Computed values

We ran ωB97M-V/SMD//B3LYP-D4 on the Si–Si bond-breaking reaction between water and SiH(GeH3)2-SiH3 (a cluster representing SiGe) under aqueous conditions (extra explicit H2O: 3, medium: pure water, mechanism: direct with no adduct) (remark: this method missed its lab check) and found that its effective activation Gibbs energy at 25 °C (maximum rise above the lowest preceding minimum, reactants included) is 148.3 kJ mol⁻¹ and its log10 of the reaction rate per bond in 1/s from the Eyring equation for pure water at 25 °C is -13.2.
We ran RPBE//r2SCAN+rVV10 on the reaction SiMe2Cl2 → SiMe2Cl* + Cl* (SiMe2Cl2 = dichlorodimethylsilane) on TiN (100), bare (lateral cell area: 1.16 nm²) (remark: not checked against measurements) and found that its E(adsorbed products) − E(separated reactants) is -0.01 eV.
When the gas-phase dissociation SbCl2(OMe)⁻ → SbCl(OMe)⁻ + Cl is calculated with ωB97M-V//ωB97X-D3(BJ) (remark: not checked against measurements), the dissociation energy D_0 is 3.49 eV.
When a Ga atom (bonded to 4 O; to 5 O without the defect; 3.83 Å from the defect) at interstitial H (charge -1; as a hydroxyl; nearest metals Ga at 2.5 Å, In at 2.6 Å, Ga at 2.7 Å, In at 2.7 Å and In at 3.5 Å) in a-InGaO (In:Ga = 1:2) is calculated with r2SCAN meta-GGA (remark: not checked against measurements; a learned potential made the glass; metals trap two of the electrons, and in HSE06 such forms are almost never as stable as charge +1; includes a lasting rearrangement of the glass; without the cell's charged background, about 0.2 eV higher per unit of positive charge; with the core hole its sign may differ), the initial-state Ga 1s core-level binding energy shift relative to the Ga average in the defect-free film is -0.03 eV and the change in the atom's initial-state Ga 1s binding energy on introducing the defect is -0.14 eV.
We ran HSE06 hybrid DFT on a H–C defect pair (H_i–C_N) in wurtzite aluminium nitride in P63mc (charge -1, spin 1/2, about Cs symmetry, nucleus: Al with 3 N at 1.90 to 1.91 Å and 1 C at 1.91 Å, 2.31 Å from the atom with the most spin, mean of 2 alike) (remark: this charge is never the stable one) and found that its ²⁷Al CQ is -8.06 MHz, its asymmetry parameter of the electric-field-gradient (EFG) tensor is 0.20, its atomic spin population (Voronoi partitioning) is 0.009 electrons, its l = 0 projected spin population in the atom's PAW sphere is 0.002 electrons, its p-projected spin magnetization within the atom's PAW sphere is 0.003 electrons and its d-projected spin magnetization within the atom's PAW sphere is 0.001 electrons.
When a Ga atom (bonded to 5 O; 3.39 Å from the defect) at an O vacancy holding one H (charge +1; as H on metal; the missing O was bonded to 3 In; nearest metals In at 1.9 Å, In at 2.2 Å, In at 2.3 Å, Ga at 2.9 Å and Ga at 3.5 Å) in amorphous InGaZnO4 quenched at 3 K/ps is calculated with r2SCAN meta-GGA (remark: not checked against measurements; a learned potential made the glass; without the cell's charged background, about 0.2 eV higher per unit of positive charge; with the core hole its sign may differ), the initial-state Ga 1s core-level binding energy shift relative to the Ga average in the defect-free film is -0.06 eV and the change in the atom's initial-state Ga 1s binding energy on introducing the defect is -0.01 eV.
We ran r2SCAN+rVV10 on the reaction Si-N + CH3OH → Si-OCH3 + H-N of one molecule with one Si-N bond in Si36N22C28H54 model of a-SiCN:H at 39 at% H (at one 1.77 Å bond picked as typical, with the attacked Si bonded to 1 N and 3 C, and the leaving N to 3 Si at angles of 113° and 119° to the bond, with the molecule beside it, before it reacts) (remark: the glass is a bond-switching model) and found that its q_Bader(attacked Si) is 2.86 e, its AIM charge on the departing nitrogen atom is -2.31 e, its net atomic charge of the molecule's O from Bader analysis is -1.21 e and its net Bader charge on the transferring H is 0.62 e.
We ran r2SCAN meta-GGA on a free-standing 0.41 nm thick (100) film of Ag in Fm-3m (2 atomic layers) (remark: this method missed its lab check on elements' work functions) and found that its work function Φ is 4.44 eV.
When the precomplex for the vapor-phase addition of MoOCl4 to cyclic OSiH2OSiH2 forming MoO(OSiH2OSiH2Cl)Cl3 (singlet; second reactant: a molecular model of a siloxane ring of two Si; surface modeled: silica) is calculated with PW6B95-D3(BJ)//ωB97X-D3(BJ) (remark: not checked against measurements), the 298 K enthalpy referenced to the isolated reactants is -77.6 kJ mol⁻¹.
When an In atom (bonded to 5 O; to 6 O without the defect; 2.13 Å from the defect) at an O vacancy (charge 0; the missing O was bonded to 1 In and 2 Ga; nearest metals Ga at 1.6 Å, Ga at 1.6 Å, In at 2.1 Å, Zn at 3.2 Å and In at 3.2 Å) in amorphous mixed oxide of indium, gallium and zinc in the atomic proportions 2:1:1 is calculated with r2SCAN meta-GGA (remark: such values missed their lab check, which had only other elements; a learned potential made the glass), the ¹¹⁵In quadrupolar coupling constant C_Q is -297 MHz and the EFG tensor asymmetry is 0.74.
When the reaction AlH(CH3)2F* + RhF5* → Al(CH3)2F* + RhHF5* on Al/Rh-terminated RhAl(110) is calculated with optB88-vdW//rev-vdW-DF2 (remark: the same calculation in rev-vdW-DF2 missed its lab check; a pose with a barely broken bond is lower; only an estimate, as no saddle converged; further bonds break past the saddle; the top lies below the separated reactants or products), the E_act vs. separately adsorbed reactants is 0.57 eV.
When an In atom (bonded to 5 O; 2.65 Å from the defect) at interstitial H (charge +1; as a hydroxyl; nearest metals Zn at 2.3 Å, Zn at 2.4 Å, Zn at 2.5 Å, Zn at 2.6 Å and In at 2.7 Å) in amorphous In-Ga-Zn oxide (In:Ga:Zn = 1:1:4) is calculated with HSE06 on r2SCAN geometries (remark: such values missed their lab check, which had only other elements; a learned potential made the glass), the ¹¹⁵In quadrupolar coupling constant C_Q is 321 MHz.
We ran BEEF-vdW on rev-vdW-DF2 geometries on an ordered monolayer of the phosphonic acid C10H6F17O3P (R-PO(OH)2 → RPO3H* + ½ H2, R = 1H,1H,2H,2H-perfluorodecyl) on bare Au(111) (3.43 molecules per nm², 1 per cell) (remark: not checked against measurements; without the herringbone reconstruction) and found that its energy change per molecule on reaction of the gas with the uncoated surface (negative if energy is released) is -0.83 eV and its work function of the surface without the monolayer is 5.35 eV.
We ran RPBE-D3(0) on r2SCAN+rVV10 geometries on one H2 molecule on free-standing pristine monolayer 1T-PtSe2 (remark: r2SCAN+rVV10 missed its lab check on the few such cases measured) and found that its energy of the physisorbed state relative to the separated adsorbate and surface is -0.050 eV.
When the association complex formed by MoF6 and Al(CH3)2Cl in the gas phase before they exchange ligands to yield MoClF5 and Al(CH3)2F (calculated as a singlet) is calculated with PW6B95-D3(BJ)//ωB97X-D3(BJ) (remark: not checked against measurements), the 298 K enthalpy referenced to the isolated reactants is -26.7 kJ mol⁻¹.
We ran r2SCAN+rVV10 on a loss peak (mostly the Ge-H stretch of GeH2 bonded to two Si; the higher in wavenumber of 2 such) in the infrared difference spectrum (after less before, reacting groups only, field normal to the surface, 20 cm-1 line width) of the step H* + H* → H2(g) (with both atoms from the first of two neighbouring top atoms that aren't dimerised (SiH-H and GeH-H); each site atom also has an outer H) on H-covered Si(001)-2×1 (2.4 nm² cell) (remark: not checked against measurements; this method's intensities are noisy on Si and Ge, and weak ones by twofold or more; the product may have lower forms) and found that its IR intensity loss per cell (equivalent single line of the same peak height) is 9.4 km/mol.